DFT results

RbOH·H2O (Cmc21)
functional: r2SCAN meta-GGA
volume: 11.5 Å³ per atom

FeRhO3 (iron rhodium oxide) (P63/mmc)
functional: r²SCAN+U
largest atomic moment: 3.71 μB
magnetisation: 0.00 T
lead of parallel spins over the best other order: -262 meV per magnetic atom